Relaxed structures from a DFT study of Al on Si's site at the perfect screw dislocation in Si (Fd-3m)

They can include metastable forms and reference structures, such as a clean host or a free molecule. Learned potentials proposed many of the starting structures, and made any amorphous part.

The defect in the dipole's cell (AlSi575, charge -1), relaxed in r2SCAN:
576
Lattice="20.3435 -18.8596 1.9249 19.8426 18.8596 -1.9245 0 0 15.3992" pbc="T T T"
Si 28.891 9.815 -0.96
Si 13.284 8.965 -0.685
Si 26.656 9.074 -0.738
Si 13.28 6.609 -0.622
Si 24.411 13.009 -0.576
Si 17.763 5.877 -0.459
Si 24.432 5.94 -0.542
Si 19.972 9.041 -0.492
Si 15.503 9.773 -0.549
Si 22.194 9.847 -0.536
Si 15.502 12.131 -0.517
Si 22.187 12.205 -0.484
Si 19.982 6.684 -0.449
Si 17.72 12.935 -0.443
Si 17.792 3.522 -0.318
Si 17.699 15.29 -0.313
Si 19.91 16.107 -0.291
Si 15.734 0.363 -0.026
Si 39.061 0.387 0.007
Si 19.849 18.458 -0.046
Si 13.57 -0.453 0.051
Si 5.595 0.441 0.081
Si 28.797 0.542 0.247
Si 24.652 -3.493 0.411
Si 13.505 -2.812 0.361
Si 5.486 2.786 0.359
Si 34.521 3.471 0.384
Si 32.301 2.652 0.506
Si 11.32 -3.702 0.643
Si 26.868 -2.674 0.571
Si 7.718 3.509 0.61
Si 11.307 -6.021 0.717
Si 7.71 5.883 0.707
Si 29.146 -6.68 0.846
Si 30.016 6.67 0.842
Si 29.147 -9.041 0.922
Si 30.023 9.028 0.916
Si 9.055 -6.687 1.041
Si 9.926 9.014 0.978
Si 9.926 6.651 1.054
Si 31.358 -5.902 1.188
Si 27.751 3.681 1.23
Si 27.765 5.999 1.161
Si 12.161 9.761 1.196
Si 25.546 9.848 1.237
Si 31.346 -3.527 1.285
Si 14.41 5.844 1.35
Si 25.545 12.212 1.299
Si 6.763 -2.665 1.378
Si 12.204 2.677 1.353
Si 16.632 6.645 1.441
Si 23.324 6.709 1.403
Si 16.625 9.002 1.392
Si 23.317 9.065 1.372
Si 18.846 9.807 1.433
Si 14.378 12.913 1.396
Si 4.544 -3.487 1.499
Si 33.579 -2.804 1.531
Si 25.554 2.81 1.503
Si 14.425 3.486 1.495
Si 21.105 5.903 1.482
Si 18.837 12.163 1.476
Si 21.055 12.97 1.465
Si 10.285 -0.551 1.604
Si 18.918 2.736 1.639
Si 21.13 3.547 1.615
Si 21.027 15.323 1.604
Si 33.473 -0.458 1.804
Si 25.492 0.477 1.818
Si 23.342 -0.367 1.9
Si 2.196 0.417 1.906
Si 12.404 0.352 1.885
Si 18.99 0.385 1.907
Si 35.696 0.359 1.906
Si 16.784 -0.43 1.957
Si 6.675 -0.34 2.028
Si 19.156 -16.121 2.178
Si 21.367 -15.305 2.201
Si 21.296 -3.531 2.218
Si 16.835 -2.783 2.189
Si 21.347 -12.95 2.333
Si 19.093 -6.696 2.341
Si 14.623 -3.588 2.291
Si 23.508 -2.71 2.276
Si 35.651 2.703 2.26
Si 4.36 3.575 2.286
Si 16.881 -12.219 2.371
Si 23.566 -12.147 2.41
Si 16.877 -9.86 2.423
Si 23.567 -9.789 2.444
Si 19.098 -9.054 2.382
Si 14.634 -5.943 2.42
Si 21.311 -5.888 2.355
Si 14.658 -13.024 2.459
Si 25.794 -6.625 2.525
Si 10.154 -2.775 2.511
Si 31.156 3.499 2.549
Si 12.415 -9.089 2.62
Si 25.786 -8.98 2.583
Si 12.419 -6.741 2.628
Si 28.03 -3.498 2.626
Si 28.035 -5.864 2.705
Si 28.865 0.565 2.716
Si 8.813 2.867 2.657
Si 31.162 5.858 2.692
Si 8.71 0.561 2.932
Si 28.892 9.826 2.896
Si 7.934 -5.868 3.033
Si 11.059 5.848 3.048
Si 32.506 -6.747 3.113
Si 28.923 2.854 3.055
Si 26.662 6.71 3.149
Si 26.663 9.068 3.14
Si 7.946 -3.499 3.153
Si 30.246 -2.773 3.231
Si 11.061 3.481 3.186
Si 13.284 6.634 3.234
Si 13.277 8.997 3.171
Si 24.438 5.927 3.326
Si 15.503 9.781 3.301
Si 22.191 9.84 3.311
Si 15.496 12.138 3.332
Si 24.408 12.998 3.263
Si 34.709 -3.59 3.448
Si 17.757 5.869 3.389
Si 19.978 6.677 3.396
Si 19.97 9.034 3.355
Si 22.186 12.197 3.362
Si 17.715 12.942 3.408
Si 3.394 -2.718 3.482
Si 15.565 2.697 3.477
Si 17.782 3.512 3.526
Si 24.461 3.573 3.45
Si 17.691 15.298 3.541
Si 36.922 -2.785 3.552
Si 22.249 2.766 3.561
Si 19.903 16.109 3.563
Al 26.807 -0.358 3.722
Si 3.241 -0.378 3.82
Si 36.872 -0.431 3.781
Si 15.606 0.355 3.831
Si 22.305 0.415 3.829
Si 39.079 0.385 3.833
Si 19.831 18.459 3.828
Si 13.381 -0.46 3.932
Si 20.113 -0.398 3.86
Si 5.406 0.436 3.899
Si 32.517 0.35 3.859
Si 22.494 -16.093 4.1
Si 18.027 -15.347 4.136
Si 17.959 -3.566 4.129
Si 20.17 -2.751 4.11
Si 30.394 -0.539 4.098
Si 13.491 -2.805 4.209
Si 5.472 2.795 4.211
Si 34.515 3.486 4.248
Si 18.004 -12.99 4.275
Si 24.687 -12.931 4.338
Si 20.224 -12.183 4.268
Si 20.218 -9.827 4.31
Si 15.76 -6.723 4.333
Si 22.435 -6.668 4.304
Si 17.977 -5.921 4.259
Si 24.659 -3.503 4.265
Si 13.544 -12.233 4.431
Si 15.761 -9.079 4.364
Si 22.438 -9.024 4.355
Si 24.651 -5.859 4.404
Si 32.295 2.678 4.38
Si 26.91 -12.149 4.51
Si 13.544 -9.883 4.498
Si 26.911 -9.794 4.525
Si 11.259 -3.528 4.457
Si 26.882 -2.729 4.453
Si 7.657 3.684 4.497
Si 11.266 -5.902 4.553
Si 7.67 6.003 4.573
Si 29.146 -6.686 4.703
Si 30.016 6.649 4.682
Si 29.141 -9.044 4.773
Si 9.929 9.023 4.83
Si 30.018 9.012 4.761
Si 9.051 -6.67 4.899
Si 9.923 6.665 4.9
Si 31.399 -6.02 5.025
Si 27.802 5.867 5.023
Si 31.412 -3.7 5.094
Si 27.804 3.487 5.105
Si 12.159 9.776 5.074
Si 25.531 9.87 5.083
Si 6.772 -2.697 5.198
Si 12.214 2.647 5.23
Si 14.409 5.831 5.197
Si 16.626 9 5.24
Si 23.311 9.067 5.222
Si 25.53 12.224 5.152
Si 4.55 -3.504 5.337
Si 14.434 3.468 5.348
Si 21.097 5.906 5.331
Si 16.632 6.641 5.291
Si 23.315 6.712 5.254
Si 18.848 9.806 5.28
Si 18.841 12.164 5.322
Si 14.382 12.913 5.256
Si 21.062 12.973 5.311
Si 33.597 -2.813 5.381
Si 25.567 2.777 5.389
Si 21.038 15.33 5.449
Si 8.69 0.531 5.452
Si 18.909 2.736 5.485
Si 21.121 3.551 5.461
Si 33.673 -0.455 5.693
Si 6.571 -0.373 5.732
Si 18.972 0.384 5.731
Si 25.669 0.439 5.703
Si 16.781 -0.434 5.759
Si 23.461 -0.366 5.778
Si 2.195 0.415 5.805
Si 35.834 0.361 5.771
Si 12.301 0.322 5.878
Si 19.163 -16.125 6.023
Si 21.375 -15.315 6.047
Si 16.828 -2.785 6.029
Si 14.617 -3.595 6.136
Si 21.297 -3.528 6.07
Si 23.512 -2.713 6.12
Si 35.674 2.702 6.103
Si 4.357 3.573 6.142
Si 21.352 -12.959 6.181
Si 16.882 -12.212 6.225
Si 19.099 -9.05 6.235
Si 19.095 -6.694 6.195
Si 21.314 -5.886 6.205
Si 14.661 -13.015 6.321
Si 23.571 -12.156 6.261
Si 16.878 -9.855 6.276
Si 23.564 -9.801 6.294
Si 14.632 -5.949 6.261
Si 12.407 -9.091 6.442
Si 25.791 -9.02 6.429
Si 12.409 -6.734 6.43
Si 25.785 -6.66 6.367
Si 28.014 -3.553 6.443
Si 8.821 2.753 6.363
Si 31.118 3.475 6.425
Si 10.164 -2.885 6.504
Si 31.132 5.845 6.547
Si 28.019 -5.901 6.578
Si 30.344 -0.58 6.631
Si 28.889 9.813 6.74
Si 10.266 -0.579 6.78
Si 7.917 -5.864 6.892
Si 30.254 -2.888 6.933
Si 11.042 5.844 6.89
Si 26.652 6.719 6.948
Si 32.503 -6.729 7.01
Si 7.916 -3.499 7.032
Si 11.03 3.476 7.007
Si 13.284 8.964 7.015
Si 26.656 9.068 6.961
Si 28.906 2.746 7.059
Si 13.28 6.609 7.077
Si 24.411 13.009 7.123
Si 17.763 5.876 7.241
Si 24.432 5.937 7.173
Si 19.981 6.684 7.249
Si 19.972 9.04 7.207
Si 15.503 9.772 7.15
Si 22.193 9.847 7.163
Si 15.503 12.13 7.183
Si 22.187 12.205 7.215
Si 34.709 -3.592 7.305
Si 3.413 -2.72 7.324
Si 15.581 2.705 7.335
Si 24.448 3.586 7.295
Si 17.721 12.934 7.257
Si 36.919 -2.783 7.414
Si 22.239 2.766 7.402
Si 17.792 3.522 7.38
Si 17.7 15.289 7.387
Si 19.911 16.107 7.408
Si 32.382 0.316 7.551
Si 22.274 0.411 7.64
Si 13.57 -0.454 7.749
Si 3.371 -0.376 7.678
Si 20.072 -0.402 7.694
Si 26.643 -0.371 7.729
Si 36.878 -0.433 7.683
Si 15.735 0.363 7.672
Si 39.065 0.387 7.709
Si 19.853 18.458 7.655
Si 5.596 0.44 7.78
Si 22.488 -16.091 7.961
Si 18.04 -15.338 7.982
Si 17.945 -3.564 7.976
Si 20.156 -2.753 7.955
Si 28.771 0.524 7.975
Si 18.013 -12.984 8.123
Si 20.231 -12.179 8.114
Si 17.966 -5.921 8.109
Si 24.647 -3.504 8.104
Si 13.505 -2.813 8.06
Si 5.486 2.785 8.059
Si 34.521 3.467 8.084
Si 24.689 -12.931 8.198
Si 20.224 -9.823 8.158
Si 15.75 -9.083 8.215
Si 22.444 -9.019 8.202
Si 15.746 -6.726 8.184
Si 22.439 -6.662 8.154
Si 32.302 2.643 8.201
Si 13.522 -12.233 8.284
Si 13.522 -9.868 8.346
Si 24.662 -5.863 8.25
Si 11.319 -3.703 8.342
Si 26.869 -2.699 8.254
Si 7.718 3.507 8.31
Si 26.904 -12.132 8.41
Si 26.908 -9.782 8.405
Si 11.306 -6.022 8.416
Si 7.711 5.881 8.408
Si 30.012 6.666 8.539
Si 29.148 -9.05 8.634
Si 29.149 -6.692 8.561
Si 30.02 9.025 8.616
Si 9.054 -6.688 8.741
Si 9.928 9.007 8.684
Si 9.927 6.646 8.758
Si 31.36 -5.905 8.89
Si 27.747 3.678 8.93
Si 27.76 5.998 8.862
Si 12.162 9.759 8.897
Si 25.545 9.849 8.934
Si 31.351 -3.528 8.977
Si 14.409 5.844 9.049
Si 25.544 12.213 8.997
Si 6.763 -2.665 9.077
Si 12.204 2.675 9.051
Si 16.632 6.645 9.14
Si 23.319 6.718 9.106
Si 16.625 9.002 9.091
Si 23.314 9.073 9.074
Si 18.845 9.808 9.132
Si 14.379 12.913 9.096
Si 4.544 -3.487 9.198
Si 33.582 -2.804 9.23
Si 25.561 2.791 9.222
Si 14.424 3.485 9.194
Si 21.102 5.905 9.182
Si 18.837 12.163 9.176
Si 21.055 12.971 9.163
Si 10.284 -0.551 9.301
Si 18.915 2.736 9.34
Si 21.127 3.548 9.314
Si 21.027 15.324 9.304
Si 33.471 -0.457 9.499
Si 23.333 -0.38 9.622
Si 2.199 0.417 9.607
Si 12.402 0.351 9.582
Si 18.98 0.385 9.61
Si 25.501 0.431 9.563
Si 35.697 0.359 9.604
Si 16.776 -0.432 9.659
Si 6.675 -0.34 9.727
Si 19.158 -16.121 9.878
Si 21.368 -15.305 9.901
Si 21.281 -3.538 9.915
Si 16.831 -2.785 9.889
Si 21.348 -12.95 10.033
Si 19.089 -6.699 10.041
Si 14.62 -3.59 9.991
Si 23.492 -2.722 9.964
Si 35.654 2.703 9.959
Si 4.361 3.576 9.986
Si 16.879 -12.221 10.071
Si 23.566 -12.147 10.11
Si 16.875 -9.862 10.123
Si 23.566 -9.789 10.144
Si 19.096 -9.056 10.082
Si 14.631 -5.945 10.12
Si 21.308 -5.892 10.053
Si 14.656 -13.028 10.159
Si 25.791 -6.628 10.223
Si 10.154 -2.775 10.21
Si 31.151 3.477 10.246
Si 12.412 -9.093 10.319
Si 25.786 -8.983 10.285
Si 12.416 -6.744 10.328
Si 28.036 -3.496 10.299
Si 28.029 -5.865 10.415
Si 8.813 2.866 10.357
Si 31.149 5.843 10.389
Si 28.801 0.555 10.498
Si 8.71 0.56 10.632
Si 28.891 9.827 10.596
Si 7.934 -5.868 10.733
Si 11.061 5.843 10.748
Si 32.508 -6.749 10.813
Si 28.903 2.863 10.77
Si 26.659 6.717 10.847
Si 26.66 9.073 10.838
Si 7.946 -3.499 10.853
Si 30.25 -2.778 10.925
Si 11.062 3.478 10.886
Si 13.284 6.633 10.934
Si 13.278 8.996 10.871
Si 24.435 5.934 11.023
Si 15.504 9.781 11.001
Si 22.188 9.847 11.011
Si 15.496 12.137 11.032
Si 24.408 13 10.962
Si 34.71 -3.59 11.149
Si 24.455 3.578 11.148
Si 17.755 5.87 11.088
Si 19.975 6.679 11.096
Si 19.969 9.036 11.055
Si 22.184 12.202 11.062
Si 17.715 12.942 11.108
Si 3.394 -2.717 11.181
Si 15.562 2.697 11.176
Si 17.778 3.513 11.225
Si 17.691 15.298 11.241
Si 36.922 -2.785 11.252
Si 22.244 2.768 11.26
Si 19.903 16.11 11.263
Si 26.769 -0.337 11.424
Si 3.242 -0.377 11.521
Si 36.872 -0.431 11.48
Si 15.597 0.355 11.53
Si 22.29 0.416 11.535
Si 32.5 0.354 11.548
Si 39.08 0.386 11.532
Si 19.83 18.46 11.528
Si 13.375 -0.461 11.631
Si 20.099 -0.401 11.561
Si 5.407 0.437 11.599
Si 22.495 -16.092 11.8
Si 18.029 -15.345 11.836
Si 17.953 -3.568 11.829
Si 20.164 -2.752 11.81
Si 30.382 -0.553 11.822
Si 13.489 -2.805 11.909
Si 5.473 2.795 11.911
Si 34.517 3.486 11.945
Si 18.006 -12.988 11.975
Si 24.688 -12.93 12.038
Si 20.227 -12.179 11.967
Si 20.222 -9.821 12.01
Si 15.756 -6.727 12.032
Si 22.44 -6.655 12.004
Si 17.974 -5.923 11.959
Si 24.639 -3.483 11.953
Si 13.536 -12.244 12.13
Si 15.756 -9.084 12.063
Si 22.444 -9.015 12.054
Si 24.663 -5.846 12.104
Si 26.859 -2.663 12.081
Si 32.296 2.679 12.081
Si 26.911 -12.15 12.211
Si 13.538 -9.891 12.198
Si 26.911 -9.795 12.226
Si 11.258 -3.528 12.157
Si 7.658 3.684 12.196
Si 11.265 -5.902 12.253
Si 7.67 6.003 12.273
Si 29.146 -6.684 12.405
Si 30.018 6.651 12.381
Si 29.141 -9.044 12.475
Si 9.931 9.019 12.528
Si 30.019 9.014 12.459
Si 9.05 -6.67 12.599
Si 9.924 6.663 12.598
Si 31.4 -6.022 12.724
Si 27.801 5.887 12.723
Si 31.408 -3.703 12.797
Si 27.808 3.515 12.812
Si 12.159 9.775 12.773
Si 25.53 9.874 12.783
Si 6.772 -2.696 12.898
Si 12.214 2.646 12.931
Si 14.409 5.831 12.897
Si 23.311 6.72 12.948
Si 16.626 9 12.94
Si 23.309 9.074 12.919
Si 25.53 12.227 12.851
Si 4.551 -3.503 13.036
Si 14.433 3.469 13.049
Si 21.095 5.908 13.029
Si 16.631 6.641 12.991
Si 18.848 9.807 12.981
Si 18.841 12.165 13.022
Si 14.381 12.914 12.954
Si 21.061 12.975 13.012
Si 33.594 -2.812 13.079
Si 25.577 2.789 13.074
Si 21.038 15.331 13.15
Si 8.69 0.531 13.153
Si 18.905 2.737 13.183
Si 21.117 3.552 13.161
Si 33.661 -0.451 13.386
Si 6.572 -0.372 13.432
Si 18.958 0.385 13.428
Si 25.697 0.444 13.363
Si 16.771 -0.435 13.456
Si 23.466 -0.367 13.463
Si 2.195 0.415 13.504
Si 35.827 0.361 13.464
Si 12.3 0.321 13.579
Si 19.164 -16.124 13.722
Si 21.376 -15.313 13.747
Si 16.826 -2.785 13.729
Si 14.616 -3.595 13.836
Si 21.294 -3.525 13.77
Si 23.51 -2.709 13.826
Si 35.673 2.702 13.802
Si 4.357 3.574 13.841
Si 21.354 -12.957 13.881
Si 16.882 -12.211 13.923
Si 19.1 -9.048 13.935
Si 19.096 -6.691 13.894
Si 21.316 -5.882 13.906
Si 14.66 -13.015 14.02
Si 23.573 -12.152 13.96
Si 16.879 -9.854 13.975
Si 23.567 -9.796 13.994
Si 14.631 -5.949 13.96
Si 12.407 -9.09 14.141
Si 25.793 -9.013 14.128
Si 12.408 -6.733 14.13
Si 25.788 -6.649 14.068
Si 28.002 -3.494 14.134
Si 8.822 2.753 14.063
Si 31.124 3.485 14.123
Si 10.164 -2.884 14.204
Si 31.136 5.853 14.247
Si 28.012 -5.863 14.258
Si 30.363 -0.578 14.33
Si 10.266 -0.579 14.482
Si 7.917 -5.863 14.591
Si 30.255 -2.882 14.636
Si 11.043 5.843 14.59
Si 32.502 -6.729 14.711
Si 7.916 -3.498 14.732
Si 11.03 3.476 14.708
Si 26.653 6.727 14.651
Si 28.915 2.763 14.751
Si 34.706 -3.592 15.005
Si 3.413 -2.719 15.023
Si 15.581 2.705 15.035
Si 24.445 3.593 14.985
Si 36.916 -2.783 15.112
Si 22.238 2.767 15.099
Si 32.39 0.324 15.257
Si 22.273 0.411 15.332
Si 3.37 -0.376 15.378
Si 20.07 -0.401 15.379
Si 36.872 -0.433 15.379
Si 26.661 -0.348 15.407
Si 22.488 -16.091 15.661
Si 18.04 -15.338 15.681
Si 17.948 -3.562 15.676
Si 20.16 -2.75 15.658
Si 18.014 -12.984 15.822
Si 20.231 -12.177 15.813
Si 17.967 -5.919 15.808
Si 24.689 -12.93 15.897
Si 20.225 -9.821 15.857
Si 15.752 -9.08 15.914
Si 22.446 -9.015 15.902
Si 15.748 -6.723 15.883
Si 22.443 -6.657 15.855
Si 13.525 -12.228 15.983
Si 13.525 -9.864 16.046
Si 24.665 -5.854 15.952
Si 26.905 -12.129 16.108
Si 26.909 -9.779 16.102
